First-principles data

When V_O containing one H in amorphous In_1Ga_1Zn_2O_x is calculated with HSE06 (relaxed in HSE06) (remark: a learned potential made the glass; not checked against measurements; the RPA puts such levels lower in energy; some of its traps are shallow in r2SCAN, and may ionise in a larger cell), the SD of the (+1/-1) CTL over sites is 0.25 eV and the standard deviation of the (+1/-1) charge transition level over sites, after any downhill hop in each charge state is 0.28 eV.

When one F atom replacing one O atom in amorphous In-Zn oxide (In:Zn atomic ratio 2:1) is calculated with HISS (remark: a learned potential made the glass; not checked against measurements; only 8 of 16 sites gave a value; some sites trap no further electrons; some of its traps are shallow in r2SCAN, and may ionise in a larger cell), the SD of the (+1/-1) CTL over sites is 0.33 eV.

When single hydrogen atom at an oxygen vacancy site in a-InGaZnO4 is calculated with HISS (remark: a learned potential made the glass; not checked against measurements; leaves out sites that trap nothing; some of its traps are shallow in r2SCAN, and may ionise in a larger cell), the SD of the (+1/-1) CTL over sites is 0.26 eV and the standard deviation of the (+1/-1) charge transition level over sites, after any downhill hop in each charge state is 0.27 eV.

When interstitial O in amorphous In-Ga-Zn oxide (In:Ga:Zn = 5:1:6) is calculated with r²SCAN (remark: a learned potential made the glass; not checked against measurements, and a related check on crystals missed), the SD of the (0/-2) CTL over sites is 0.15 eV and the standard deviation over sites of the (0/-2) transition level above the valence band maximum is 0.13 eV.

When oxygen vacancy in amorphous Ga–Zn–O (Ga:Zn = 1:5) is calculated with HSE06 (relaxed in HSE06) (remark: a learned potential made the glass; not checked against measurements; the RPA puts such levels lower in energy), the SD of the (+2/0) CTL over sites is 0.33 eV, the standard deviation of the (+2/0) charge transition level over sites, after any downhill hop in each charge state is 0.28 eV and the std. dev. over sites of the (+2/0) charge-state transition level, both charges at a fixed site is 0.31 eV.

When a substitutional H on an O site in amorphous indium zinc oxide (In/Zn = 1/1) is calculated with r²SCAN (remark: a learned potential made the glass; not checked against measurements; the RPA puts such levels lower in energy; leaves out sites that trap nothing; some of its traps are shallow in r2SCAN, and may ionise in a larger cell), the SD of the (+1/-1) CTL over sites is 0.34 eV and the standard deviation of the (+1/-1) charge transition level over sites, after any downhill hop in each charge state is 0.23 eV.

When F occupying the oxygen site in amorphous 5:1:3 In-Ga-Zn oxide is calculated with HSE06 (relaxed in HSE06) (remark: a learned potential made the glass; not checked against measurements; some sites trap no further electrons; some of its traps are shallow in r2SCAN, and may ionise in a larger cell), the SD of the (+1/-1) CTL over sites is 0.31 eV.

We ran r²SCAN on N occupying the oxygen site in amorphous 3:1:1 In-Ga-Zn oxide (remark: a learned potential made the glass; not checked against measurements, and a related check on crystals missed) and found that its SD of the (+1/-1) CTL over sites is 0.31 eV and its standard deviation over sites of the (+1/-1) transition level above the valence band maximum is 0.28 eV.

We ran r²SCAN on H_i defect in amorphous In-Ga-Zn oxide, cation ratio In:Ga:Zn = 2:1:3 (remark: a learned potential made the glass; not checked against measurements; the RPA puts such levels lower in energy; some of its traps are shallow in r2SCAN, and may ionise in a larger cell) and found that its SD of the (+1/-1) CTL over sites is 0.20 eV and its standard deviation of the (+1/-1) charge transition level over sites, after any downhill hop in each charge state is 0.21 eV.

When N occupying the oxygen site in amorphous 1:2:1 In-Ga-Zn oxide is calculated with r²SCAN (remark: a learned potential made the glass; not checked against measurements, and a related check on crystals missed; a single hole may be bound too weakly), the SD of the (+1/0) CTL over sites is 0.49 eV, the SD of the (0/-1) CTL over sites is 0.36 eV, the standard deviation over sites of the (+1/0) transition level above the valence band maximum is 0.48 eV and the standard deviation over sites of the (0/-1) transition level above the valence band maximum is 0.39 eV.

When missing oxygen atom in amorphous In-Ga-Zn oxide with In, Ga and Zn in the atomic ratio 10:1:1 is calculated with DD-PBE0 (remark: a learned potential made the glass; not checked against measurements; leaves out sites that trap nothing; some of its traps are shallow in r2SCAN, and may ionise in a larger cell), the SD of the (+2/0) CTL over sites is 0.42 eV, the standard deviation of the (+2/0) charge transition level over sites, after any downhill hop in each charge state is 0.32 eV and the std. dev. over sites of the (+2/0) charge-state transition level, both charges at a fixed site is 0.34 eV.

We ran HSE06 (relaxed in HSE06) on an O vacancy holding two H in amorphous Ga-Zn oxide (Ga:Zn = 1:2) (remark: a learned potential made the glass; not checked against measurements; the RPA puts such levels lower in energy) and found that its SD of the (+2/0) CTL over sites is 0.31 eV and its standard deviation of the (+2/0) charge transition level over sites, after any downhill hop in each charge state is 0.28 eV.

When two H trapped at one O vacancy in amorphous Ga–Zn–O with an Ga:Zn cation ratio of 2:1 is calculated with r²SCAN (remark: a learned potential made the glass; not checked against measurements; the RPA puts such levels lower in energy), the SD of the (+2/0) CTL over sites is 0.22 eV and the standard deviation of the (+2/0) charge transition level over sites, after any downhill hop in each charge state is 0.28 eV.

We ran HSE on one N atom replacing one O atom in amorphous In-Ga oxide (In:Ga atomic ratio 3:1) (remark: a learned potential made the glass; not checked against measurements, and a related check on crystals missed) and found that its SD of the (+1/-1) CTL over sites is 0.23 eV and its standard deviation over sites of the (+1/-1) transition level above the valence band maximum is 0.25 eV.

We ran HISS on an O vacancy holding two H in amorphous In-Ga-Zn oxide (In:Ga:Zn = 4:2:3) (remark: a learned potential made the glass; not checked against measurements) and found that its SD of the (+2/0) CTL over sites is 0.25 eV and its standard deviation of the (+2/0) charge transition level over sites, after any downhill hop in each charge state is 0.31 eV.

When two H sitting in one O vacancy of amorphous Ga2O3 is calculated with HSE06 (relaxed in HSE06) (remark: a learned potential made the glass; not checked against measurements; the RPA puts such levels lower in energy), the SD of the (+2/0) CTL over sites is 0.08 eV and the standard deviation of the (+2/0) charge transition level over sites, after any downhill hop in each charge state is 0.12 eV.

When H_i defect in amorphous In-Ga-Zn oxide, cation ratio In:Ga:Zn = 1:4:1 is calculated with DD-PBE0 (remark: a learned potential made the glass; not checked against measurements; some of its traps are shallow in r2SCAN, and may ionise in a larger cell), the SD of the (+1/-1) CTL over sites is 0.18 eV and the standard deviation of the (+1/-1) charge transition level over sites, after any downhill hop in each charge state is 0.17 eV.

We ran DD-PBE0 on H_i in a-In-Ga-O (In:Ga = 2:1) (remark: a learned potential made the glass; not checked against measurements) and found that its site-to-site standard deviation of the charge transition level ε(+1/-1) with the -1 state restricted to the hydride is 0.21 eV.

We ran r²SCAN on a substitutional H on an O site in amorphous indium gallium oxide (In/Ga = 1/1) (remark: a learned potential made the glass; not checked against measurements; the RPA puts such levels lower in energy; some of its traps are shallow in r2SCAN, and may ionise in a larger cell) and found that its SD of the (+1/-1) CTL over sites is 0.31 eV and its standard deviation of the (+1/-1) charge transition level over sites, after any downhill hop in each charge state is 0.27 eV.

We ran HSE06 (relaxed in HSE06) on O_i defect in amorphous In-Ga-Zn oxide, cation ratio In:Ga:Zn = 2:3:1 (remark: a learned potential made the glass; not checked against measurements, and a related check on crystals missed) and found that its SD of the (0/-2) CTL over sites is 0.24 eV, its SD of the (0/-1) CTL over sites is 0.36 eV, its SD of the (-1/-2) CTL over sites is 0.20 eV, its standard deviation over sites of the (0/-2) transition level above the valence band maximum is 0.24 eV, its standard deviation over sites of the (0/-1) transition level above the valence band maximum is 0.37 eV and its standard deviation over sites of the (-1/-2) transition level above the valence band maximum is 0.21 eV.

We ran HISS on interstitial H in amorphous Ga-Zn oxide (Ga:Zn = 1:1) (remark: a learned potential made the glass; not checked against measurements; some of its traps are shallow in r2SCAN, and may ionise in a larger cell) and found that its SD of the (+1/-1) CTL over sites is 0.18 eV and its standard deviation of the (+1/-1) charge transition level over sites, after any downhill hop in each charge state is 0.17 eV.

We ran HISS on interstitial O in amorphous In-Ga-Zn oxide (In:Ga:Zn = 3:1:2) (remark: a learned potential made the glass; not checked against measurements, and a related check on crystals missed) and found that its SD of the (0/-2) CTL over sites is 0.20 eV and its standard deviation over sites of the (0/-2) transition level above the valence band maximum is 0.20 eV.

When oxygen vacancy in amorphous In–Zn–O (In:Zn = 1:5) is calculated with HSE (remark: a learned potential made the glass; not checked against measurements; the RPA puts such levels lower in energy; some of its traps are shallow in r2SCAN, and may ionise in a larger cell), the SD of the (+2/0) CTL over sites is 0.34 eV, the standard deviation of the (+2/0) charge transition level over sites, after any downhill hop in each charge state is 0.31 eV and the std. dev. over sites of the (+2/0) charge-state transition level, both charges at a fixed site is 0.30 eV.

We ran HISS on an O vacancy holding two H in amorphous In-Ga-Zn oxide (In:Ga:Zn = 4:1:1) (remark: a learned potential made the glass; not checked against measurements) and found that its SD of the (+2/0) CTL over sites is 0.28 eV and its standard deviation of the (+2/0) charge transition level over sites, after any downhill hop in each charge state is 0.26 eV.

When an O vacancy in amorphous In-Zn oxide (In:Zn = 5:1) is calculated with HSE06 (relaxed in HSE06) (remark: a learned potential made the glass; not checked against measurements; the RPA puts such levels lower in energy; leaves out sites that trap nothing; some of its traps are shallow in r2SCAN, and may ionise in a larger cell), the SD of the (+2/0) CTL over sites is 0.50 eV, the standard deviation of the (+2/0) charge transition level over sites, after any downhill hop in each charge state is 0.39 eV and the std. dev. over sites of the (+2/0) charge-state transition level, both charges at a fixed site is 0.44 eV.

We ran HISS on N on O's site in amorphous In-Ga-Zn oxide (In:Ga:Zn = 2:1:2) (remark: a learned potential made the glass; not checked against measurements, and a related check on crystals missed) and found that its SD of the (+1/-1) CTL over sites is 0.30 eV and its standard deviation over sites of the (+1/-1) transition level above the valence band maximum is 0.32 eV.

When missing oxygen atom in amorphous In-Ga-Zn oxide with In, Ga and Zn in the atomic ratio 2:1:1 is calculated with DD-PBE0 (remark: a learned potential made the glass; not checked against measurements; some of its traps are shallow in r2SCAN, and may ionise in a larger cell), the SD of the (+2/0) CTL over sites is 0.35 eV, the standard deviation of the (+2/0) charge transition level over sites, after any downhill hop in each charge state is 0.32 eV and the std. dev. over sites of the (+2/0) charge-state transition level, both charges at a fixed site is 0.31 eV.

When one F atom replacing one O atom in amorphous In-Ga oxide (In:Ga atomic ratio 1:5) is calculated with DD-PBE0 (remark: a learned potential made the glass; not checked against measurements; some of its traps are shallow in r2SCAN, and may ionise in a larger cell), the SD of the (+1/-1) CTL over sites is 0.29 eV.

We ran HSE on O vacancy in a-In2O3 (remark: a learned potential made the glass; not checked against measurements; the RPA puts such levels lower in energy; leaves out sites that trap nothing; some of its traps are shallow in r2SCAN, and may ionise in a larger cell) and found that its SD of the (+2/0) CTL over sites is 0.31 eV, its standard deviation of the (+2/0) charge transition level over sites, after any downhill hop in each charge state is 0.21 eV and its std. dev. over sites of the (+2/0) charge-state transition level, both charges at a fixed site is 0.30 eV.

When N on O's site in amorphous In-Ga-Zn oxide (In:Ga:Zn = 1:3:2) is calculated with HSE (remark: a learned potential made the glass; not checked against measurements, and a related check on crystals missed), the SD of the (+1/-1) CTL over sites is 0.19 eV and the standard deviation over sites of the (+1/-1) transition level above the valence band maximum is 0.16 eV.

When Cl on O's site in amorphous In-Zn oxide (In:Zn = 1:3) is calculated with HSE06 (relaxed in HSE06) (remark: a learned potential made the glass; not checked against measurements; some sites trap no further electrons; some of its traps are shallow in r2SCAN, and may ionise in a larger cell), the SD of the (+1/-1) CTL over sites is 0.41 eV.

We ran HISS on H_i in a-In-Zn-O (In:Zn = 1:2) (remark: a learned potential made the glass; not checked against measurements; some of its traps are shallow in r2SCAN, and may ionise in a larger cell) and found that its SD of the (+1/-1) CTL over sites is 0.22 eV, its standard deviation of the (+1/-1) charge transition level over sites, after any downhill hop in each charge state is 0.22 eV and its site-to-site standard deviation of the charge transition level ε(+1/-1) with the -1 state restricted to the hydride is 0.20 eV.